Relaxed structures from a DFT study of As on In's site at the P core of the 30° Shockley partial in InP (F-43m)

They can include metastable forms and reference structures, such as a clean host or a free molecule. Learned potentials proposed many of the starting structures, and made any amorphous part.

The defect in the dipole's cell (AsIn287P288, charge -1, net moment 1 μB), relaxed in r2SCAN:
576
Lattice="22.3452 -20.4671 0.9988 21.172 20.4671 -0.9253 0 0 16.707" pbc="T T T"
P 13.003 9.765 -0.424
In 27.55 7.22 -0.252
In 15.429 10.617 -0.285
In 29.908 10.65 -0.326
P 15.464 13.182 -0.253
P 17.886 6.367 -0.245
P 25.145 6.372 -0.197
In 20.304 7.215 -0.202
P 20.282 9.773 -0.21
P 27.514 9.775 -0.247
In 22.696 10.624 -0.2
P 22.699 13.181 -0.153
In 17.888 14.037 -0.169
In 25.106 14.037 -0.182
P 17.963 16.596 -0.071
P 25.131 16.589 -0.088
In 20.387 17.467 -0.044
In 27.998 -2.983 0.225
In 13.534 -2.992 0.335
P 32.977 -3.746 0.363
In 11.168 -6.533 0.515
In 32.95 -6.327 0.475
P 8.735 -7.281 0.646
P 11.213 -4.031 0.554
In 6.351 -2.995 0.777
In 35.416 -2.93 0.85
P 6.366 -0.441 0.953
In 4.046 0.466 1.028
P 42.956 -0.441 1.113
In 40.564 0.424 1.176
P 4.405 3.003 1.25
P 35.619 -0.397 1.285
In 6.869 3.814 1.297
P 6.926 6.375 1.407
In 35.925 3.89 1.524
P 35.968 6.441 1.567
In 9.381 7.153 1.557
In 11.794 10.657 1.644
P 11.882 2.87 1.675
P 33.521 3.128 1.692
P 14.238 6.361 1.737
In 31.146 7.288 1.711
P 31.13 9.832 1.744
In 14.281 3.797 1.802
P 28.763 6.384 1.831
In 16.66 7.212 1.832
P 16.651 9.773 1.813
In 26.307 10.618 1.849
P 9.891 -0.675 1.859
P 19.174 2.966 1.931
In 28.827 3.825 1.888
P 21.519 6.368 1.894
In 23.931 7.215 1.891
P 23.899 9.771 1.886
In 19.07 10.624 1.876
P 19.089 13.184 1.922
P 26.296 13.17 1.894
In 21.504 14.041 1.944
P 31.267 -0.456 1.975
P 26.429 2.967 1.951
In 21.586 3.812 1.954
P 21.561 16.599 2.043
In 23.973 17.468 2.022
P 16.903 -0.436 2.126
P 24.178 -0.445 2.096
In 12.222 0.334 2.051
In 19.306 0.414 2.099
In 26.577 0.412 2.062
P 19.526 -17.482 2.306
In 21.934 -16.619 2.256
P 22.005 -14.061 2.339
In 24.423 -13.213 2.339
In 21.993 -6.393 2.334
P 21.928 -3.839 2.253
P 29.234 -3.844 2.346
In 17.088 -2.982 2.295
In 24.341 -2.996 2.259
In 33.509 0.662 2.334
In 17.199 -13.189 2.405
P 24.445 -10.653 2.368
P 17.2 -10.635 2.434
In 19.608 -9.791 2.378
In 26.868 -9.812 2.406
P 26.857 -7.252 2.375
P 19.582 -7.237 2.357
In 29.281 -6.402 2.447
P 14.708 -3.865 2.426
In 31.653 -2.954 2.387
P 31.735 -10.723 2.532
In 14.75 -6.41 2.464
In 12.374 -9.815 2.582
P 12.354 -7.271 2.63
P 34.163 -7.231 2.589
In 9.952 -3.135 2.572
In 7.524 -6.448 2.744
In 36.597 -6.406 2.823
P 7.54 -3.908 2.819
P 36.657 -3.845 2.92
In 7.784 0.403 2.92
In 39.104 -3.011 3.024
P 2.95 -0.439 3.133
P 39.367 -0.461 3.247
In 0.57 0.435 3.18
In 36.978 0.375 3.356
P 8.111 2.925 3.389
P 37.095 2.961 3.578
In 10.582 3.696 3.693
P 10.584 6.288 3.693
In 34.774 7.272 3.675
In 32.38 3.987 3.809
P 32.345 6.515 3.803
In 12.997 7.197 3.806
P 13.005 9.775 3.755
In 29.926 10.654 3.847
P 15.52 2.956 3.934
P 17.885 6.366 3.934
In 27.556 7.233 3.921
P 27.524 9.788 3.928
In 15.429 10.628 3.891
P 15.455 13.193 3.924
P 22.814 2.966 4.048
P 30.037 2.966 3.963
In 17.942 3.807 4.003
In 25.216 3.818 4.03
P 25.151 6.375 3.976
In 20.303 7.215 3.977
P 20.284 9.774 3.966
In 22.698 10.628 3.978
P 22.71 13.187 4.023
In 17.879 14.037 4.012
In 25.12 14.046 3.995
In 30.125 0.386 4.102
P 17.941 16.596 4.12
P 25.178 16.607 4.086
In 20.362 17.462 4.14
P 27.736 -0.455 4.187
P 20.57 -0.441 4.172
In 15.654 0.405 4.2
In 22.965 0.414 4.168
P 23.125 -17.473 4.343
In 25.549 -16.613 4.342
In 20.717 -2.99 4.336
P 13.227 -0.451 4.317
In 18.314 -16.625 4.403
P 25.63 -14.055 4.431
In 20.795 -13.208 4.433
P 23.208 -7.245 4.43
P 25.565 -3.85 4.367
P 18.318 -3.842 4.373
In 27.984 -2.998 4.408
P 18.386 -14.061 4.482
In 28.061 -13.216 4.485
P 28.093 -10.652 4.504
P 20.811 -10.648 4.465
In 16.002 -9.801 4.54
In 23.226 -9.802 4.453
P 15.977 -7.254 4.534
In 18.376 -6.394 4.45
In 25.628 -6.406 4.452
P 32.99 -3.734 4.536
In 13.482 -2.991 4.489
P 13.601 -10.654 4.639
In 30.527 -9.816 4.599
P 30.537 -7.237 4.55
In 32.954 -6.32 4.647
In 11.123 -6.377 4.707
P 8.734 -7.264 4.821
P 11.075 -3.8 4.756
In 6.424 -3.013 4.942
In 35.456 -2.972 5.02
P 6.678 -0.451 5.079
In 33.594 0.655 5.133
In 4.257 0.428 5.175
P 42.872 -0.444 5.312
In 40.485 0.428 5.383
P 4.433 2.985 5.419
P 35.838 -0.473 5.488
In 6.875 3.819 5.464
P 6.929 6.382 5.577
In 35.951 3.9 5.685
In 9.366 7.2 5.747
P 35.976 6.449 5.754
In 11.796 10.669 5.82
P 11.834 2.879 5.876
P 33.564 3.106 5.868
P 14.229 6.353 5.92
In 31.141 7.299 5.91
P 31.13 9.84 5.929
In 14.268 3.784 5.994
In 28.817 3.83 6.029
P 28.759 6.39 6.004
In 16.655 7.21 6.009
P 16.649 9.773 5.987
In 26.313 10.621 6.025
P 19.193 2.972 6.102
P 26.421 2.968 6.122
In 21.604 3.818 6.129
P 21.529 6.374 6.069
In 23.94 7.219 6.064
P 23.904 9.775 6.062
In 19.071 10.623 6.052
P 19.094 13.182 6.094
P 26.301 13.174 6.075
In 21.509 14.042 6.117
P 16.979 -0.44 6.247
P 31.47 -0.384 6.178
In 19.369 0.421 6.242
P 21.57 16.6 6.209
In 23.981 17.475 6.183
P 24.153 -0.449 6.278
In 26.541 0.413 6.259
In 21.918 -16.615 6.435
P 21.927 -3.841 6.438
In 24.338 -2.998 6.44
P 19.508 -17.479 6.483
P 22 -14.056 6.516
In 24.416 -13.2 6.517
P 24.447 -10.642 6.544
P 19.581 -7.236 6.545
In 21.993 -6.395 6.516
P 29.261 -3.821 6.518
In 17.104 -2.99 6.45
In 12.101 0.388 6.5
In 17.206 -13.184 6.587
P 17.201 -10.63 6.63
In 19.61 -9.791 6.561
In 26.872 -9.801 6.584
P 26.868 -7.239 6.551
In 14.763 -6.412 6.622
In 29.294 -6.385 6.618
P 14.716 -3.861 6.553
In 31.682 -2.909 6.562
P 31.73 -10.69 6.713
In 12.379 -9.826 6.726
P 12.367 -7.282 6.737
P 34.162 -7.222 6.766
In 7.531 -6.451 6.929
In 36.595 -6.405 7.012
P 7.529 -3.907 7.032
In 9.931 -3.106 6.962
P 36.645 -3.847 7.128
In 39.084 -2.995 7.214
P 2.988 -0.43 7.23
In 0.598 0.436 7.301
In 7.674 0.442 7.277
P 39.305 -0.442 7.473
In 36.915 0.454 7.611
P 8.085 2.967 7.577
P 9.937 -0.624 7.751
P 37.097 3.01 7.769
In 10.561 3.749 7.89
P 10.574 6.329 7.871
In 34.762 7.291 7.857
P 13.007 9.791 7.93
In 32.366 3.909 7.958
P 32.354 6.463 7.972
In 12.997 7.217 7.983
In 29.914 10.65 8.029
P 15.562 2.978 8.105
P 30 3.002 8.129
P 17.901 6.389 8.109
In 27.555 7.223 8.102
P 20.289 9.784 8.144
P 27.519 9.779 8.107
In 15.436 10.63 8.068
P 15.468 13.192 8.101
In 30.179 0.453 8.208
P 22.822 2.968 8.228
In 17.976 3.835 8.174
In 25.226 3.82 8.21
P 25.149 6.376 8.155
In 20.319 7.228 8.152
In 22.703 10.631 8.155
P 22.704 13.187 8.201
In 17.892 14.042 8.185
In 25.112 14.039 8.174
P 27.786 -0.437 8.334
In 15.867 0.443 8.346
P 17.964 16.6 8.284
P 25.136 16.593 8.264
In 20.388 17.469 8.314
P 13.531 -0.482 8.425
P 20.559 -0.434 8.36
In 22.957 0.414 8.357
P 23.131 -17.473 8.509
In 25.554 -16.614 8.505
P 25.579 -3.84 8.542
In 20.705 -2.985 8.515
In 18.327 -16.617 8.59
P 25.63 -14.056 8.599
In 20.801 -13.204 8.615
P 20.82 -10.646 8.644
In 23.234 -9.798 8.633
P 23.218 -7.24 8.607
In 18.363 -6.386 8.632
In 25.637 -6.397 8.628
P 18.298 -3.832 8.557
In 28 -2.983 8.577
P 18.393 -14.056 8.663
In 28.06 -13.22 8.66
P 28.092 -10.654 8.681
In 15.983 -9.778 8.724
P 15.951 -7.22 8.729
P 30.53 -7.227 8.73
P 32.976 -3.742 8.716
In 13.554 -3.03 8.662
P 13.575 -10.619 8.828
In 30.518 -9.8 8.781
In 32.951 -6.322 8.826
In 11.182 -6.553 8.872
P 11.23 -4.038 8.902
P 8.743 -7.277 8.999
In 6.356 -3.003 9.128
In 35.416 -2.928 9.203
P 6.402 -0.442 9.284
In 4.067 0.466 9.378
P 42.955 -0.44 9.477
In 40.563 0.425 9.534
P 35.617 -0.395 9.639
P 4.405 3.006 9.602
In 6.859 3.831 9.658
P 6.921 6.391 9.763
In 35.926 3.891 9.88
P 35.97 6.442 9.925
In 9.358 7.218 9.933
P 9.993 -0.616 9.999
P 11.9 2.954 10.007
P 33.521 3.13 10.048
In 11.797 10.673 10.002
P 14.253 6.395 10.089
In 31.15 7.301 10.067
P 31.135 9.847 10.104
In 14.316 3.838 10.158
In 28.83 3.831 10.242
P 21.535 6.384 10.248
P 28.768 6.393 10.186
In 16.678 7.235 10.186
In 23.946 7.23 10.244
P 16.66 9.792 10.167
P 23.913 9.786 10.241
In 19.08 10.637 10.231
In 26.321 10.637 10.203
P 26.317 13.192 10.247
P 31.264 -0.454 10.329
P 19.204 2.982 10.28
P 26.432 2.971 10.305
In 21.612 3.828 10.305
P 19.097 13.195 10.276
In 21.513 14.048 10.299
In 12.271 0.449 10.409
In 26.58 0.416 10.416
P 21.572 16.605 10.397
In 23.986 17.472 10.379
P 16.997 -0.423 10.476
P 24.18 -0.44 10.451
In 19.384 0.432 10.452
In 21.933 -16.618 10.612
P 21.933 -3.836 10.609
In 17.104 -2.975 10.65
In 24.345 -2.992 10.613
P 19.526 -17.482 10.66
P 22.006 -14.06 10.694
In 24.423 -13.211 10.696
P 24.447 -10.651 10.723
In 19.612 -9.79 10.734
P 19.586 -7.236 10.714
P 26.858 -7.249 10.73
In 21.997 -6.391 10.689
P 29.234 -3.841 10.701
In 31.653 -2.952 10.742
In 33.507 0.663 10.689
In 17.2 -13.187 10.761
P 17.203 -10.632 10.793
In 26.869 -9.808 10.764
In 14.745 -6.359 10.829
In 29.282 -6.399 10.803
P 14.695 -3.794 10.807
P 31.727 -10.675 10.891
In 12.376 -9.787 10.947
P 34.165 -7.218 10.944
In 9.983 -3.066 10.891
P 12.354 -7.234 11.008
In 7.546 -6.418 11.098
In 36.599 -6.399 11.177
P 7.576 -3.869 11.165
In 7.847 0.428 11.213
P 36.659 -3.84 11.274
In 39.105 -3.009 11.379
P 2.978 -0.436 11.486
In 0.59 0.435 11.534
P 39.366 -0.459 11.603
In 36.976 0.375 11.711
P 8.134 2.938 11.725
P 37.096 2.96 11.932
In 10.589 3.755 12.03
P 10.585 6.335 12.037
In 34.774 7.281 12.03
P 13.01 9.789 12.11
In 32.381 3.992 12.164
P 32.347 6.521 12.158
In 13.007 7.215 12.162
In 15.434 10.637 12.247
In 29.936 10.688 12.203
P 15.571 3.005 12.275
P 30.038 2.969 12.317
P 17.904 6.396 12.288
P 25.16 6.385 12.331
In 20.322 7.235 12.332
In 27.564 7.249 12.275
P 20.296 9.791 12.321
P 27.536 9.807 12.283
In 22.71 10.641 12.333
P 15.458 13.2 12.279
P 22.822 2.974 12.406
In 17.987 3.843 12.352
In 25.223 3.827 12.385
P 22.724 13.199 12.377
In 17.883 14.042 12.367
In 25.135 14.06 12.352
P 25.203 16.62 12.438
P 27.734 -0.453 12.543
P 20.585 -0.432 12.548
In 22.978 0.421 12.531
In 30.124 0.389 12.457
In 15.787 0.47 12.535
P 17.946 16.599 12.473
In 20.368 17.464 12.493
P 13.351 -0.297 12.597
P 23.13 -17.473 12.697
In 25.553 -16.615 12.701
P 18.322 -3.836 12.729
P 25.566 -3.847 12.722
In 20.721 -2.984 12.691
In 18.315 -16.626 12.757
P 18.389 -14.063 12.835
P 25.631 -14.056 12.787
In 20.797 -13.208 12.788
In 28.06 -13.215 12.85
P 20.814 -10.648 12.82
In 23.229 -9.8 12.808
P 23.21 -7.243 12.785
In 18.378 -6.388 12.805
In 25.63 -6.403 12.808
In 27.985 -2.996 12.764
P 28.094 -10.651 12.863
In 16.001 -9.784 12.89
P 15.974 -7.233 12.886
P 30.535 -7.229 12.911
P 32.991 -3.732 12.891
In 13.457 -2.884 12.88
P 13.602 -10.642 12.995
In 30.523 -9.804 12.971
In 32.954 -6.317 13.005
In 11.121 -6.277 13.073
P 11.046 -3.677 13.132
P 8.749 -7.224 13.18
In 6.453 -2.989 13.302
In 35.456 -2.971 13.375
P 6.755 -0.435 13.409
In 4.313 0.423 13.522
In 33.593 0.655 13.487
P 42.88 -0.443 13.66
In 40.491 0.428 13.735
P 35.837 -0.473 13.842
P 4.446 2.982 13.77
In 6.892 3.8 13.824
P 6.938 6.368 13.929
In 35.951 3.899 14.037
P 11.884 2.809 14.124
P 35.977 6.448 14.104
In 9.376 7.183 14.122
P 33.565 3.106 14.22
In 11.795 10.665 14.18
In 14.298 3.764 14.349
P 14.228 6.339 14.267
In 31.142 7.308 14.263
P 16.649 9.771 14.341
P 31.131 9.851 14.281
As 11.919 0.447 14.351
In 28.817 3.835 14.383
P 21.533 6.379 14.425
P 28.761 6.395 14.357
In 16.652 7.207 14.364
In 23.944 7.226 14.419
P 23.911 9.782 14.417
In 19.07 10.623 14.407
In 26.319 10.636 14.38
P 19.096 13.183 14.448
P 26.314 13.19 14.431
P 31.47 -0.384 14.532
P 19.196 2.978 14.461
P 26.421 2.971 14.479
In 21.605 3.822 14.487
In 21.511 14.044 14.47
In 23.991 17.477 14.535
P 16.972 -0.429 14.628
P 24.151 -0.445 14.644
In 19.361 0.426 14.616
In 26.541 0.416 14.617
P 21.577 16.602 14.56
P 19.511 -17.48 14.836
In 21.922 -16.616 14.79
P 21.926 -3.838 14.794
In 17.09 -2.981 14.798
In 24.338 -2.995 14.796
P 22.001 -14.058 14.871
In 17.207 -13.183 14.936
In 24.417 -13.201 14.872
P 24.448 -10.643 14.899
In 19.611 -9.788 14.914
In 26.872 -9.802 14.943
P 19.582 -7.234 14.898
P 26.868 -7.24 14.907
In 21.993 -6.392 14.87
P 14.697 -3.831 14.911
P 29.261 -3.82 14.875
In 31.682 -2.909 14.918
P 17.203 -10.63 14.973
In 14.753 -6.381 14.969
In 29.293 -6.384 14.98
P 31.733 -10.703 15.074
In 12.374 -9.798 15.073
P 12.357 -7.251 15.082
P 34.162 -7.225 15.121
In 7.543 -6.408 15.29
In 36.595 -6.406 15.368
P 7.561 -3.866 15.396
In 9.935 -2.912 15.389
P 36.646 -3.848 15.482
In 39.085 -2.995 15.567
P 3.004 -0.427 15.567
In 0.611 0.434 15.646
In 7.732 0.368 15.676
P 39.307 -0.443 15.823
P 8.08 2.924 15.927
In 36.916 0.454 15.964
P 37.097 3.01 16.121
In 10.581 3.589 16.218
P 10.592 6.219 16.203
In 34.761 7.29 16.203
P 9.998 -0.506 16.347
In 32.365 3.908 16.31
P 32.353 6.461 16.322
In 12.985 7.184 16.333
P 15.538 2.931 16.466
P 30 3.001 16.482
In 17.943 3.807 16.529
P 13.335 -0.501 16.633
In 30.179 0.453 16.562
P 22.814 2.965 16.587
In 25.219 3.817 16.566
P 20.539 -0.435 16.733
P 27.787 -0.437 16.689
In 15.692 0.363 16.692
In 22.94 0.412 16.72
P 23.136 -17.475 16.862
In 18.328 -16.617 16.942
In 25.562 -16.618 16.857
P 18.29 -3.829 16.906
P 25.579 -3.84 16.896
In 20.696 -2.987 16.868
P 18.392 -14.056 17.014
P 25.633 -14.059 16.951
In 20.8 -13.204 16.967
In 28.067 -13.232 17.011
P 28.094 -10.664 17.035
P 20.819 -10.646 16.996
In 23.232 -9.798 16.986
P 23.216 -7.241 16.96
In 18.359 -6.383 16.982
In 25.635 -6.397 16.982
In 15.983 -9.784 17.065
In 30.523 -9.814 17.142
P 15.952 -7.23 17.06
P 30.532 -7.238 17.087
P 13.574 -10.621 17.166
